Simulation summary

At the GGA-PBEsol level, RuFe2Pd (110) (#123) (8.4 Å film) (remark: not the ground state) shows a surface formation energy of 2.16 J m⁻².
According to GGA-PBE, ferroelectric lithium tantalate (11-20) (#161) (10.3 Å film) (remark: doubtful: it includes the strain energy of another functional's geometry) has a surface formation energy of 1.18 J m⁻².